Calculated properties

gaseous SiMe2(OSiMe3)2 (name: octamethyltrisiloxane) was studied in G0W0@ωB97X-D3(BJ)//ωB97X-D3(BJ), where its IE of occupied level 13, numbered from the top with degenerate levels merged equals 14.5 eV, its IE of occupied level 14, numbered from the top with degenerate levels merged equals 14.7 eV, its IE of occupied level 15, numbered from the top with degenerate levels merged equals 15.0 eV, its IE of occupied level 16, numbered from the top with degenerate levels merged equals 17.0 eV and its IE of occupied level 17, numbered from the top with degenerate levels merged equals 18.1 eV.

Within G0W0@ωB97X-D3(BJ)//ωB97X-D3(BJ), gaseous TaCl4(OSiMe3) (name: tetrachloro(trimethylsiloxo)tantalum) (remark: not checked against measurements) is found to have an IE of occupied level 13, numbered from the top with degenerate levels merged of 14.1 eV, an IE of occupied level 14, numbered from the top with degenerate levels merged of 14.6 eV, an IE of occupied level 15, numbered from the top with degenerate levels merged of 14.7 eV, an IE of occupied level 16, numbered from the top with degenerate levels merged of 15.1 eV, an IE of occupied level 17, numbered from the top with degenerate levels merged of 15.4 eV and an IE of occupied level 18, numbered from the top with degenerate levels merged of 17.8 eV.

Within G0W0@ωB97X-D3(BJ)//ωB97X-D3(BJ), gaseous SnClBr2 (name: dibromochlorotin) (remark: not checked against measurements) is found to have an IE of occupied level 13, numbered from the top with degenerate levels merged of 16.2 eV, an IE of occupied level 14, numbered from the top with degenerate levels merged of 16.7 eV, an IE of occupied level 15, numbered from the top with degenerate levels merged of 24.3 eV and an IE of occupied level 16, numbered from the top with degenerate levels merged of 25.1 eV.

gaseous NiMe2(cod) (name: (1,5-cyclooctadiene)dimethylnickel) was studied in G0W0@ωB97X-D3(BJ)//ωB97X-D3(BJ) (remark: not checked against measurements), where its IE of occupied level 13, numbered from the top with degenerate levels merged equals 12.8 eV, its IE of occupied level 14, numbered from the top with degenerate levels merged equals 13.0 eV, its IE of occupied level 15, numbered from the top with degenerate levels merged equals 13.4 eV, its IE of occupied level 16, numbered from the top with degenerate levels merged equals 13.8 eV, its IE of occupied level 17, numbered from the top with degenerate levels merged equals 14.4 eV and its IE of occupied level 18, numbered from the top with degenerate levels merged equals 14.8 eV.

gaseous MoCp2(OH)2 (name: bis(cyclopentadienyl)dihydroxomolybdenum) was studied in G0W0@ωB97X-D3(BJ)//ωB97X-D3(BJ) (remark: not checked against measurements), where its IE of occupied level 13, numbered from the top with degenerate levels merged equals 14.1 eV, its IE of occupied level 14, numbered from the top with degenerate levels merged equals 14.2 eV, its IE of occupied level 15, numbered from the top with degenerate levels merged equals 14.9 eV, its IE of occupied level 16, numbered from the top with degenerate levels merged equals 17.8 eV, its IE of occupied level 17, numbered from the top with degenerate levels merged equals 18.1 eV and its IE of occupied level 18, numbered from the top with degenerate levels merged equals 18.6 eV.

Within G0W0@ωB97X-D3(BJ)//ωB97X-D3(BJ), gaseous Pt(MeCp)Me2 (name: dimethyl(methylcyclopentadienyl)platinum) (remark: not checked against measurements) is found to have an IE of occupied level 13, numbered from the top with degenerate levels merged of 13.3 eV, an IE of occupied level 14, numbered from the top with degenerate levels merged of 13.4 eV, an IE of occupied level 15, numbered from the top with degenerate levels merged of 13.8 eV, an IE of occupied level 16, numbered from the top with degenerate levels merged of 13.9 eV, an IE of occupied level 17, numbered from the top with degenerate levels merged of 14.3 eV and an IE of occupied level 18, numbered from the top with degenerate levels merged of 14.9 eV.

Within G0W0@ωB97X-D3(BJ)//ωB97X-D3(BJ), gaseous MoCl(CO) (name: carbonylchloromolybdenum) (remark: not checked against measurements) is found to have an IE of occupied level 13, numbered from the top with degenerate levels merged of 35.9 eV.

gaseous ZrCl3(NHMe) (name: trichloro(methylamido)zirconium) was studied in G0W0@ωB97X-D3(BJ)//ωB97X-D3(BJ) (remark: not checked against measurements), where its IE of occupied level 13, numbered from the top with degenerate levels merged equals 27.5 eV and its IE of occupied level 14, numbered from the top with degenerate levels merged equals 38.2 eV.

Within G0W0@ωB97X-D3(BJ)//ωB97X-D3(BJ), gaseous MoO2Cl(OMe) (name: chloro(methoxo)dioxomolybdenum) (remark: not checked against measurements) is found to have an IE of occupied level 13, numbered from the top with degenerate levels merged of 28.5 eV and an IE of occupied level 14, numbered from the top with degenerate levels merged of 31.6 eV.

Within G0W0@ωB97X-D3(BJ)//ωB97X-D3(BJ), gaseous Rh(acac)3 (name: tris(acetylacetonato)rhodium) (remark: not checked against measurements) is found to have an IE of occupied level 13, numbered from the top with degenerate levels merged of 13.9 eV, an IE of occupied level 14, numbered from the top with degenerate levels merged of 14.0 eV, an IE of occupied level 15, numbered from the top with degenerate levels merged of 14.3 eV, an IE of occupied level 16, numbered from the top with degenerate levels merged of 14.7 eV, an IE of occupied level 17, numbered from the top with degenerate levels merged of 15.0 eV and an IE of occupied level 18, numbered from the top with degenerate levels merged of 15.9 eV.

Within G0W0@ωB97X-D3(BJ)//ωB97X-D3(BJ), gaseous Si(OMe)3(dmp) (name: (3-dimethylaminopropyl)trimethoxysilane) is found to have an IE of occupied level 13, numbered from the top with degenerate levels merged of 14.6 eV, an IE of occupied level 14, numbered from the top with degenerate levels merged of 14.6 eV, an IE of occupied level 15, numbered from the top with degenerate levels merged of 15.0 eV, an IE of occupied level 16, numbered from the top with degenerate levels merged of 15.2 eV, an IE of occupied level 17, numbered from the top with degenerate levels merged of 15.3 eV and an IE of occupied level 18, numbered from the top with degenerate levels merged of 15.4 eV.

Within G0W0@ωB97X-D3(BJ)//ωB97X-D3(BJ), gaseous CrO2(OH)(OiPr) (name: hydroxo(isopropoxo)dioxochromium) (remark: not checked against measurements) is found to have an IE of occupied level 13, numbered from the top with degenerate levels merged of 15.0 eV, an IE of occupied level 14, numbered from the top with degenerate levels merged of 15.5 eV, an IE of occupied level 15, numbered from the top with degenerate levels merged of 16.0 eV, an IE of occupied level 16, numbered from the top with degenerate levels merged of 17.0 eV, an IE of occupied level 17, numbered from the top with degenerate levels merged of 17.3 eV and an IE of occupied level 18, numbered from the top with degenerate levels merged of 19.8 eV.